Compound; Space group; Theory; CIELAB lightness; CIELAB red-green coordinate a*; CIELAB b* (+ yellow, − blue); Colour coordinate C* (CIELAB)
α-Sr2GeN2; -; r2SCAN; 53; 1; -6; 7
tetragonal LaMg4Sn2; #136; r2SCAN; 80; 3; 0.00; 3
orthorhombic In4SnBi; #51; r2SCAN; 93; -1; -1; 1
hexagonal La2ZnSi3; #187; r2SCAN; 77; 1; 1; 1